2H-MoS2 (P63/mmc) / a thermal average over PBEsol's bands (fitted to HSE06's) / holes' conductivity mass on HSE06's bands 0.723 mₑ